Tl₄ZnNb₂O₈ in No. 12
functional: r2SCAN with independent particles and HSE06's gap
Abbe number V_d: 14.1
polarization anisotropy of the absorption onset: 0.53 eV
ε_∞ (IPA): 4.45
maximum theoretical power conversion efficiency (PCE) of a solar absorber layer 500 nm thick: 1.5 %
abs. coeff. (589 nm): 0.00 per μm